HSE03 run on Hf4CrN4 [I4/m] finished: density of electronic states g(E) within roughly 0.4 eV on either side of the Fermi level = 0.293 states/eV per atom, spin polarisation near the Fermi level = -12.67 %, largest local spin magnetic moment μ_spin = 2.549 Bohr magnetons
LDA run on Mo2YSi2C [No. 123], germanium-for-silicon substitution (Ge_Si), 1 in 16 (remark: doubtful: it includes the strain energy of another functional's geometry) finished: energy of substitution = 0.32 eV
HISS run on SnCa2Te3 [No. 164], (11-20) face, 11.1 Å film finished: IP = 4.49 eV
r²SCAN run on InHg2AgSe4 [No. 40] finished: volume per atom = 28.9 Å³ per atom